Ga₃AlIn₄O₁₂ in #146 | MACE-MPA-0 (machine-learned potential) | E_f: -1.97 eV per atom
orthorhombic CaCl₂ in #58 | r²SCAN | E_f: -2.72 eV per atom; vs expt.: formation enthalpy = -795.4 kJ/mol, or -2.748 eV/atom (298 K)